| compound | symmetry | case | theory | remark | result |
|---|---|---|---|---|---|
| ZrTiO4 | P2/c | interstitial O | r²SCAN with HSE06 band edges | further charges may be stable | transition level above valence band (+2/0) 0.98 eV; transition level below conduction band (+2/0) 3.77 eV; transition level above valence band (0/-2) 2.32 eV; transition level below conduction band (0/-2) 2.43 eV |
| SnS2 | R-3m, No. 166 | Sn on the S site, site 6c at 0 0 0.36 | r²SCAN+rVV10 with HSE06 band edges | further charges may be stable | transition level above valence band (+4/0) 1.89 eV; transition level below conduction band (+4/0) 0.37 eV; transition level above valence band (0/-2) 2.17 eV; transition level below conduction band (0/-2) 0.09 eV |